Crystal, Symmetry, Case, lab value, Method, Ionisation energy [eV]
In4 S1 Se1 Te2, Pm, "freestanding sheet, 1-layer slab", -, HSE06@PBE, 6.1
hieratite (KSF), -, "(110)-oriented surface, t_film = 11.5 Å", -, PBEsol, 8.3
delta-gallium monoselenide, -, "freestanding sheet, 1-layer slab", GaSe (phase not stated): ionisation energy = 5.4 eV, PBE+D3(BJ), 5.9
Cd1 S2 Se1 Zn2, Imm2, "(100)-oriented surface, t_film = 3.9 Å", -, AM05, 5.8
lanthanum orthotantalate, I-4m2, "(100)-oriented surface, t_film = 8.0 Å", -, PBEsol, 6.0
Bi2 Mn1 Te4, -, freestanding sheet, -, r2SCAN, 4.9
cadmium(II) telluride, -, "(10-10)-oriented film, thickness ≈ 12 Å", -, PBE, 5.2
Al1 As4 In4 P1, R3m, "(11-20)-oriented surface, t_film = 4.3 Å", -, r2SCAN, 5.5
RbF, Fm-3m, "(001) surface, 13.7 Å film", -, LAK, 6.1
Ge1 O4 Si1, Cmmm, "(100)-oriented surface, t_film = 15.3 Å", -, PBE, 7.9
C1 Ge1 Si2, Pmn2_1, "(100)-oriented surface, t_film = 9.7 Å", -, PBEsol, 4.9
caesium chloride, -, "(001)-oriented film, approximately 14 Å thick, with Ag on the outermost Cs sites", -, PBEsol, 7.0